Computed values

La2AuAgSb4 (P-4m2, no. 115); PET-OMat-S (machine-learned potential); bulk modulus B: 60 GPa
scandium aluminate (R3c, no. 161), -1.5% biaxial strain in the (0001) plane; TASK; computed smallest valence-to-conduction band gap at the same k-point: 6.130 eV
HfAg3 (P6_3/mmc, no. 194); PET-OMat-S (machine-learned potential); lowest optical phonon frequency at Γ (imaginary shown as negative): 26.98 cm⁻¹
defect chalcopyrite CdGa2Te4 (I-4), -0.75% uniaxial strain along [001]; DFT (PBE); computed band gap: 1.06 eV
HfTi7Si7Ge (Pm); PET-OMat-S (machine-learned potential); bulk modulus B: 143 GPa
ordered InP0.75As0.25 (R3m, no. 160), -1% biaxial strain in the (0001) plane; PET-OMAD-S (machine-learned potential); energy relative to the unstrained structure: 2.219 meV per atom; mean in-plane stress (negative in compression): -1.352 GPa
SrHfO3 (P4/mbm), -4.5% biaxial strain in the (110) plane; DFT (PBEsol); mean in-plane stress (negative in compression): -21.77 GPa
SnPS3 (P2_1/c, no. 14); HSE06@PBE; computed smallest valence-to-conduction band gap at the same k-point: 2.594 eV
Ga2AlAs3 (Cm, no. 8); WC; cell volume per atom: 23.2 Å3/atom
Cs2V5O13 (I4mm, no. 107); PBE+U; cell volume per atom: 19.9 Å3/atom
ordered Sn0.5Ge0.5 (P6_3mc, no. 186), +1.2% biaxial strain in the (11-20) plane; DFT-LDA; lowest optical phonon frequency at Γ (imaginary shown as negative): 36.71 cm⁻¹
4H-ZnS (P63mc), +1.5% biaxial strain in the (0001) plane, other dimensions held; DFT (PBE); computed band gap: 2.06 eV [expt.: unstrained ZnS (4H, P63mc): band gap 3.85 eV]